DFT results

According to r2SCAN, a Ge dangling bond (backed by three Ge) with B in place of the Ge near the interface of GeO2 on Ge(001) (0.8 Å into the Ge from interface 1) (remark: one site in one model; not checked against measurements) has a passivation reaction energy (negative if exothermic) exchanging atoms with α-rhombohedral B and Ge (Fermi level at mid-gap of Ge) of 1.03 eV. At the optB88-vdW//rev-vdW-DF2 level, the reaction CH3OH* → CH3O* + H* on Ir(111) precovered with 3.9 CO per nm² (1.03 nm² cell) (remark: not checked against measurements) shows a reaction energy (each species adsorbed separately) of 0.30 eV. At the optB88-vdW//rev-vdW-DF2 level, CH3CH2O adsorbed on Ru(0001) precovered with 2.5 acac per nm² (1.59 nm² cell, acac: acetylacetonate) (remark: the same calculation in rev-vdW-DF2 missed its lab check on clean surfaces; an adsorbed state may be short-lived) shows a formation energy (against CH4(g), H2O(g) and H2(g)) of 0.81 eV. At the optB88-vdW on rev-vdW-DF2 geometries level, an ordered monolayer of the sulfonic acid C8H18O3S (R-SO3H → RSO3* + H*, R = octyl, H* on a surface anion) on clean rutile SnO2(110) (packing density 2.33 molecules/nm², 1 per supercell) (remark: not checked against measurements; sensitive to the slab's thickness) shows a reaction energy per molecule (from the uncoated surface and the gas, negative if favourable) of -3.86 eV. At the r2SCAN level, substitutional P on the C site at the C-core 30° Shockley partial in cubic silicon carbide (SiC) (F-43m, cubic) (Burgers vector 1/6⟨112⟩, line along ⟨110⟩, glide plane (111), core structure: glide set, with its core atoms paired along the line, one defect per 12.3 Å of line) shows a distance from P to its nearest atom (in the bulk, charge +1) of 2.15 Å and a Löwdin charge of P (in the bulk, charge +1) of -0.09 e. According to r2SCAN on r2SCAN+rVV10 geometries, a W atom (bonded to 2 O and 2 Cl, and to O of the surface) of intact adsorbed WO2Cl2 on (101)-oriented α-cristobalite SiO2 with a single-silanol surface concentration of 4.9 × 10¹⁴ cm⁻² (surface coverage 0.61 nm⁻²) has a Bader charge of W (ground state) of 2.66 e, a Bader charge of W (with the core hole, counting its charge) of 2.48 e and an adsorbate's gain of Bader electrons with the core hole (which overstates the charge transfer) of 0.12. According to r2SCAN, the Al_Si defect near the polar-face SiO2/4H-SiC interface (within the 4H-SiC layer, 1.4 Å from its C-polar (000-1) face adjoining SiO2 at interface 2, site bonded to 4 C) (remark: one site in one model; shallow levels aren't counted) has a stable charge with the Fermi level at the VBM of 4H-SiC of 0.00 e and a stable charge with the Fermi level at the CBM of 4H-SiC of -1 e. At the r2SCAN ΔSCF level, an O atom (bonded to 4 Hf at 2.09 to 2.69 Å; 2.5 Å from the defect's centre; 4.3 Å into the monoclinic HfO2(010) from the electrode's outer plane) at interstitial F (1.9 Å into the monoclinic HfO2(010) from the electrode's outer plane) in a stack of monoclinic HfO2(010) between Pt(111) electrodes (remark: atoms' shifts narrowly missed their lab check; one small model of the interface) shows a core-level O 1s binding-energy shift (relative to the same atom without the defect) of -0.26 eV. According to RPBE//rev-vdW-DF2, cyclo[CCCH2CHCHCHCHCH]* + * → cyclo[CCCH2CHCCHCHCH]* + H* over Rh(100) (remark: not checked against measurements) has a reaction energy (each species adsorbed separately) of 0.11 eV. According to rev-vdW-DF2, the reaction Ta((CH3)3CN)(HN(CH3)2)(N(CH3)2)(NH2)* → Ta((CH3)3CN)(N(CH3)2)(NH2)* + HN(CH3)2* on N-terminated ε-TaN(10-11) (remark: this method puts whole depositions too far uphill) has a reaction energy (each species adsorbed separately) of -1.22 eV. According to r2SCAN+rVV10, a surface Hf atom (bonded to 6 O, and to N of the adsorbate; 1.5 Å below the adsorbate-free surface's top heavy atom) beside the adsorbed product of the step O-W(NtBu)2(NMe2)* + H2O → O-W(NtBu)2(OH)* + HNMe2 (earlier: W(NtBu)2(NMe2)2 binds at O-H and loses NMe2 as HNMe2) on hydroxylated monoclinic HfO2(-111), with 2.3 terminal OH and 2.3 bridging OH per nm² (coverage 0.76 per nm²) (remark: the product may have lower forms) has a shortest bond length Hf-O of 2.08 Å, a longest bond length Hf-O of 2.24 Å and a bond length Hf-N (to the adsorbate) of 2.32 Å. According to B3LYP-D4/C-PCM, the second transition state in the aqueous oxidation of the Si-C bond of SiF3-CH2SiH3 (a cluster model of SiC or SiCO) by HO2⁻ (3 further explicit waters, etchant at 1 mol/L, multistep oxidation; at this point: Si-O forms) has a Si-C distance (bond to the leaving group) of 1.894 Å, a magnitude of the imaginary frequency of 66 cm-1, a Si-O distance (forming bond) of 2.594 Å and an angle between the forming bond and the bond to the leaving group of 81 degrees. According to HSE06, interstitial H (charge 0; as H on metal; nearest metals Zn at 2.0 Å, Zn at 2.1 Å, Ga at 2.8 Å, Zn at 2.9 Å and Ga at 3.0 Å) in amorphous indium gallium zinc oxide with an atomic ratio of In:Ga:Zn = 2:2:1 (remark: not checked against measurements; a learned potential made the glass) has an energy relative to the mean of the two neighbouring charge states (positive if this form is never stable, counting only the hydride at -1) of 1.79 eV. At the r2SCAN+rVV10//rev-vdW-DF2 level, the reaction Mo(N(CH3)2)4* → Mo(N(CH3)2)3* + N(CH3)2* on Si-terminated tetragonal MoSi2(112) precovered with 4.8 I per nm² (cell cross-section 1.65 nm^2) (remark: the same calculation in rev-vdW-DF2 missed its lab check on clean surfaces' barriers; the surface itself rearranges; the layer rearranges into a higher form than its reference, and a lower one may exist; any barrier to entering the layer is left out; only an estimate, as no saddle converged) shows an energy of the transition state relative to the gas-phase reactant of -0.51 eV. At the ωB97M-V/SMD//B3LYP-D4 level, the aqueous cleavage of the Si-Br bond of Si(SiH3)3-Br (a cluster model of silicon after a halogen's etch) by water (1 further explicit water, in pure water, associative path) (remark: this method missed its lab check) shows a Gibbs energy of the reactant complex relative to the separated reactants (25 °C) of 21.7 kJ/mol, a Gibbs energy of the first transition state relative to the separated reactants (Si-O forms, 25 °C) of 23.1 kJ/mol, a Gibbs energy of the intermediate relative to the separated reactants (adduct, 25 °C) of 21.2 kJ/mol and a Gibbs energy of the product complex relative to the separated reactants (25 °C) of 28.6 kJ/mol. According to r2SCAN with half a core hole, an O atom (neighbours Zn at 1.93 Å (which has 4 O), In at 2.07 Å (6 O), In at 2.08 Å (6 O), In at 2.29 Å (6 O)) in amorphous In-Zn mixed oxide with a molar In-to-Zn ratio of 1:1 (no defects, quench #7, broadening = 1 eV, energy calibrated to expt. ZnO peak) (remark: not checked against measurements; a learned potential made the glass) has a peak cross-section of the O K-edge absorption (1st of 3 peaks) of 0.68 Mb, a peak cross-section of the O K-edge absorption (2nd of 3 peaks) of 1.23 Mb and a peak cross-section of the O K-edge absorption (3rd of 3 peaks) of 0.75 Mb. According to PBEsol ΔSCF on HSE06 geometries, an O atom (bonded to 2 Si at 1.61 to 1.62 Å with an angle of 153°; 2.5 Å from the defect's centre; 4.9 Å into the amorphous SiO2 from the other interface) at an O vacancy (charge 0; 5.5 Å into the amorphous SiO2 from the interface) in a stack of SiO2 on the (110) surface of Si0.75Ge0.25 constrained in plane to the silicon lattice (remark: atoms' shifts narrowly missed their lab check; one small model of the interface) has a core-level O 1s binding-energy shift (relative to the mean line inside the amorphous SiO2 without the defect) of -0.10 eV, an initial-state part of the O 1s shift (relative to the mean line inside the amorphous SiO2 without the defect) of 0.08 eV and a final-state (screening) part of the O 1s shift (relative to the mean line inside the amorphous SiO2 without the defect) of -0.18 eV. At the harmonic transition-state theory on RPBE//rev-vdW-DF2 level, the reaction SiH2I2* → SiH2I* + I* on Si-terminated IrSi(011) (axes b < a < c) precovered with 8.9 Cl per nm² (1.57 nm² cell) (remark: DFT didn't follow the whole path) shows a log10 of the backward rate constant in s⁻¹ (300 °C, per site at unit coverages) of -0.2. According to HSE06, an O vacancy with 2 F added, near the interface between amorphous HfO2 and the amorphous SiO2 beneath it (model 2) (0.3 angstroms inside the HfO2 (amorphous) from interface 1) (remark: one site in one model) has a net spin moment (charge state 0) of 0.00 μB. At the RPBE level, bulk fcc Cu without defects (smallest cell, too small to slip, elongated along the normal to (553) at 0 K without lateral cell relaxation or shear, tensile stress counted positive) shows a normal stress (at 0% strain) of 0.0 GPa, a normal stress (at 3% strain) of 5.1 GPa, a normal stress (at 6% strain) of 9.2 GPa, a normal stress (at 9% strain) of 12.5 GPa, a normal stress (at 12% strain) of 14.9 GPa and a normal stress (at 15% strain) of 16.6 GPa. At the DD-r2SCAN level, a La vacancy neighboring a Hf substitutional on La in A-type lanthanum oxide (ground-state structure at each charge state q) (remark: not checked against measurements) shows a lowest principal value of the elastic dipole (positive if it expands the crystal) (charge -2, Fermi level at the valence band top) of -1.4 eV, a middle principal value of the elastic dipole (positive if it expands the crystal) (charge -2, Fermi level at the valence band top) of 4.2 eV and a highest principal value of the elastic dipole (positive if it expands the crystal) (charge -2, Fermi level at the valence band top) of 5.5 eV. At the r2SCAN+rVV10 level, the band of the O-H stretch of hydrogen-bonded OH bonded to Mo (one mode per cell) at the reacting site after the step O-MoO2Cl* + H2O → O-MoO2(OH)* + HCl (earlier: MoO2Cl2 binds at O-H and loses Cl as HCl) on amorphous InGaZnO4 surface with 6.9 OH groups per nm² (supercell cross-section 1.2 nm²) (remark: one small patch, and a learned potential made the glass; the product may have lower forms) shows a mean length of the stretching bonds of 1.079 Å, a Cartesian force constant between the bond's two atoms (along the bond) of 12.2 eV/Å² and a hydrogen-bond length from H to O of 1.37 Å. According to r2SCAN-D4//ωB97X-D3(BJ), the gas-phase protolysis Pt(acac)2 + H2O2 → Pt(acac)(OOH) + Hacac (Hacac: acetylacetone (enol), acac: acetylacetonate) (remark: the same calculation in ωB97M-V missed its lab check on activation energies; the saddle lies below the separated products; part of the path wasn't followed, so the barrier may be higher; a far lower saddle may exist) has an activation enthalpy at 298 K (from separated reactants, singlet path) of 23.4 kJ/mol. At the HSE06 level, interstitial hydrogen in amorphous indium tungsten zinc oxide (In:W:Zn = 3:1:2) (EF = E_CBM, μ = ½E(H2)) (remark: a learned potential made the glass; not checked against measurements; single trapped electrons weren't searched, and may be lower in hybrids) shows a standard deviation over samples of the formation energy at the most stable site (charge +1) of 0.19 eV and a standard deviation over samples of the formation energy at the most stable site (charge -1, counting only the hydride at -1) of 0.18 eV. According to LAK on r2SCAN geometries, an O atom (bonded to 3 Ga; 3.92 Å from the defect) at interstitial H (charge +1; as a hydroxyl; nearest metals Ga at 2.4 Å, Zn at 2.5 Å, Ga at 3.1 Å, Ga at 3.2 Å and Ga at 3.3 Å) in amorphous indium gallium zinc oxide with an atomic ratio of In:Ga:Zn = 1:4:1 (remark: such values missed their lab check; a learned potential made the glass; includes a lasting rearrangement of the glass) has a quadrupole coupling C_Q of ¹⁷O of 5.93 MHz. At the BEEF-vdW on rev-vdW-DF2 geometries level, an ordered monolayer of the thiol C11H24OS (R-SH → RS* + H*, R = 11-hydroxyundecyl, H* on a surface anion) on pristine (-111) facet of monoclinic-phase ZrO2 (packing density 4.51 molecules/nm², 2 per supercell) (remark: not checked against measurements; protons moved, so the layer isn't quite the equation's product) shows a reaction energy per molecule (from the uncoated surface and the gas, negative if favourable) of -1.32 eV. According to r2SCAN, an In substitutional on Si in cubic trimolybdenum silicide (Mo3Si) (Pm-3n, cubic) (chemical potentials bounded by the elemental phases or spontaneous vacancy formation, competing compounds not considered) (remark: not checked against measurements) has a solution energy (Mo-rich, In from bulk In) of 0.78 eV and a solution energy (Si-rich, In from bulk In) of 2.11 eV. According to r2SCAN+rVV10, tetragonal (P42/nmc) ZrO2 with Al on 12.5% of the cation sites and compensating vacancies on 3.12% of the O sites (clamped to the polar phase's (111) plane at 0% biaxial strain, in its own lowest orientation, one quasi-random Zr28Al4O62 cell) (remark: not checked against measurements; the tetragonal cell is distorted, and is tetragonal only on average) has a shortest edge of the pseudocubic cell of 5.047 Å, a middle edge of the pseudocubic cell of 5.084 Å and a longest edge of the pseudocubic cell of 5.184 Å. At the r2SCAN+rVV10 level, a gain peak (mostly the N-H stretch of hydrogen-bonded NH2 bonded to Hf and Si) in the infrared difference spectrum (after less before, reacting groups only, field normal to the surface, 20 cm-1 line width) of the step N-HfCl(NH2)2* + NH3 → N-Hf(NH2)3* + HCl (earlier: HfCl4 binds at N-H and loses Cl as HCl, then NH3 replaces the grafted group's Cl with NH2, releasing HCl (twice)) on β-Si3N4(0001) with 6.0 NH2 and 6.0 NH per nm² (1.5 nm² cell) (remark: such values missed their lab check in r2SCAN+rVV10; the product may have lower forms) shows a harmonic wavenumber of 3370 cm-1. According to rev-vdW-DF2, Cl-precovered (10.3 atoms/nm²), Si-terminated C54-TiSi2(111) with adsorbed SiH3CH3 (cell cross-section 1.36 nm^2) (remark: the surface itself rearranges; the layer rearranges into a lower form than its reference; may include a further rebuilding of the surface) has a C-H bond length within the adsorbate of 1.10 Å, a C-Si bond length within the adsorbate of 1.88 Å and a longest Si-H bond length within the adsorbate of 1.50 Å. According to r2SCAN with half a core hole, an O atom (of a hydroxyl; neighbours Zn at 1.97 Å (which has 4 O), Zn at 1.98 Å (4 O), Zn at 2.46 Å (5 O); H at 0.971 Å; 0.97 Å from the defect) at interstitial H (charge +1; as a hydroxyl; nearest metals Zn at 2.3 Å, Zn at 2.3 Å, Zn at 2.5 Å, Zn at 2.6 Å and Zn at 2.6 Å) in amorphous Ga-Zn mixed oxide with a molar Ga-to-Zn ratio of 1:5 (1 eV smearing, energy calibration from the experimental ZnO peak position) (remark: such values missed their lab check; a learned potential made the glass) has an onset of the O K-edge absorption (where the cross-section reaches 0.25 Mb) of 533.62 eV, a centroid of the O K-edge absorption (over 528 to 548 eV) of 540.13 eV and a peak energy of the O K-edge absorption (the only peak) of 538.8 eV. At the ωB97M-V//ωB97X-D3(BJ) level, the gas-phase protolysis Pt(CH3)(NH2)2Cp + NH3 → Pt(NH2)3Cp + CH4 shows a Eckart tunneling factor at the highest transition state (100 °C) of 4.1, a Eckart tunneling factor at the highest transition state (200 °C) of 2.2, a Eckart tunneling factor at the highest transition state (300 °C) of 1.7 and a Eckart tunneling factor at the highest transition state (400 °C) of 1.4.